Calculated properties

CaMgTi4O8 (Amm2)
functional: DFT-r2SCAN
Voigt–Reuss–Hill shear modulus: 87.47 GPa
modulus of elasticity (Hill average): 229.4 GPa
formation energy referenced to the Cmcm phases of CaTi2O4 and MgTi2O4: 11.19 meV atom⁻¹
polycrystalline Poisson's ratio ν (Hill average): 0.311
polycrystalline longitudinal sound velocity: 8.465 km/s
polycrystalline shear wave velocity: 4.433 km/s

ordered AlP0.4Sb0.6 (Imm2)
functional: MACE-MPA-0 (machine-learned potential)
Voigt–Reuss–Hill shear modulus: 30.34 GPa
modulus of elasticity (Hill average): 78.96 GPa
polycrystalline Poisson's ratio ν (Hill average): 0.301
empirically predicted hardness HV: 4.582 GPa
polycrystalline longitudinal sound velocity: 5.418 km/s
polycrystalline shear wave velocity: 2.890 km/s

Hf3Ti3GeSi2 (P-62m)
functional: PET-MAD-S 1.6 (machine-learned potential)
Voigt–Reuss–Hill shear modulus: 72.96 GPa
modulus of elasticity (Hill average): 182.9 GPa
elastic constant C11: 220.9 GPa
elastic constant C12: 67.79 GPa
elastic constant C13: 94.53 GPa
elastic constant C33: 161.9 GPa

Ga2AlBAs4 (Cm)
functional: PET-OMat-S (machine-learned potential)
Voigt–Reuss–Hill shear modulus: 47.49 GPa
modulus of elasticity (Hill average): 117.1 GPa
polycrystalline Poisson's ratio ν (Hill average): 0.233
empirically predicted hardness HV: 7.171 GPa
polycrystalline longitudinal sound velocity: 5.377 km/s
polycrystalline shear wave velocity: 3.174 km/s

La4SnPbO10 (P2/m)
functional: DFT-HSE06
Voigt–Reuss–Hill shear modulus: 66.50 GPa
modulus of elasticity (Hill average): 174.4 GPa
formation energy referenced to the Pbam phases of La2SnO5 and La2PbO5: 1.683 meV atom⁻¹
polycrystalline Poisson's ratio ν (Hill average): 0.311
polycrystalline longitudinal sound velocity: 5.558 km/s
polycrystalline shear wave velocity: 2.910 km/s

Pd5CuIn4 (P4/mmm)
functional: PET-MAD-S 1.6 (machine-learned potential)
Voigt–Reuss–Hill shear modulus: 26.77 GPa
modulus of elasticity (Hill average): 74.78 GPa
elastic constant C11: 126.9 GPa
elastic constant C12: 117.2 GPa
elastic constant C13: 114.4 GPa
elastic constant C33: 139.8 GPa

Na2LaSbTe3S (Pm)
functional: PET-OMAD-S (machine-learned potential)
Voigt–Reuss–Hill shear modulus: 13.20 GPa
modulus of elasticity (Hill average): 33.91 GPa
maximum phonon frequency at Γ (simulation cell): 227.0 cm^-1
polycrystalline Poisson's ratio ν (Hill average): 0.284
polycrystalline longitudinal sound velocity: 2.978 km/s
polycrystalline shear wave velocity: 1.636 km/s

Rb2Na2Cu2SbP (Pm)
functional: DFT-r2SCAN
Voigt–Reuss–Hill shear modulus: 10.25 GPa
modulus of elasticity (Hill average): 27.18 GPa
polycrystalline Poisson's ratio ν (Hill average): 0.327
polycrystalline longitudinal sound velocity: 3.205 km/s
polycrystalline shear wave velocity: 1.627 km/s
Debye temperature from elastic constants: 181.8 K